Calculated properties

Crystal  Symmetry  Case  Theory  Mean outward shift of the defect site's first shell of neighbours [Å]  Largest shift of a host atom [Å]
Co₃Ru₃Ta₂  P4mm  neutral antisite Ru on the Co sublattice (next to 4 Co, 4 Ru and 4 Ta), 32-atom supercell  r²SCAN  0.035  0.046
Al₃Co₄Hf  P4/mmm  neutral antisite Co on the Hf sublattice, 32-atom supercell  PBEsol  -0.069  0.071
Ag₇In₃  P1̄  neutral Ag vacancy (site 1 of 4), 30-atom supercell  r²SCAN  -0.046  0.211
Al₃As₂GaP₂  P4̄m2  neutral antisite Al on the Ga sublattice, 32-atom supercell  PBEsol  0.004  0.004
CrIrTi₂  P4/mmm  neutral antisite Ir on the Ti sublattice, 32-atom supercell  r²SCAN  0.015  0.057
Zr2AuZn  P4/mmm  neutral Zn vacancy, 32-atom cell  r²SCAN  -0.017  0.123
Ge₂Si₇Sn₇  P2  neutral antisite Sn on the Ge sublattice, 32-atom supercell  r²SCAN  0.134  0.143
HfS₈Sn₃  Pm  neutral S vacancy (site 4 of 8), 24-atom supercell  r²SCAN+D3(BJ)  0.020  0.624
SnMoTe4  P-6m2  neutral Sn-on-Te antisite (next to 3 Sn), 24-atom cell  r²SCAN+rVV10  0.034  0.400
AsSe₃Y₄  Pm3̄m  neutral As vacancy, 32-atom supercell  r²SCAN  0.053  0.053
AlGa₂N₂P  Imm2  neutral antisite P on the N sublattice, 30-atom supercell  HSE06  0.281  0.345
CdHgSTe  P3m1  neutral Hg vacancy (site 1 of 3), 36-atom cell  r²SCAN  -0.299  0.378
Ni  R3̄m  neutral lattice vacancy (site 1 of 2), 27-atom supercell  r²SCAN  -0.026  0.032
Cu₂Ni₇  P3̄1m  neutral Ni vacancy (next to 6 Cu and 6 Ni), 27-atom supercell  r²SCAN  -0.013  0.036
Ba₂PtSi  R3m  neutral Si vacancy, 28-atom supercell  r²SCAN  0.339  0.340
AlCuY  P6̄2m  neutral Al vacancy, 27-atom supercell  r²SCAN  0.026  0.238